Calculated properties

| Crystal | Space group | System | Method | Result |
|---|---|---|---|---|
| Al2Fe | Fddd, #70 | treated as non-magnetic | r2SCAN | atomic volume 12.5 Å^3/atom |
| V2Bi | I4/mmm | - | r²SCAN+rVV10 | largest local moment 1.53 μB; saturation magnetisation μ_0M_s 0.00 T; magnitude of the spin polarization at the Fermi level 0.00 % |
| InLaLuMg | F-43m, #216 | - | r2SCAN | formation enthalpy -0.36 eV per atom |
| (210) Ca3InSbTe3 surface | Pm-3m, #221 | - | r²SCAN+rVV10 | surface energy 0.60 J m⁻² |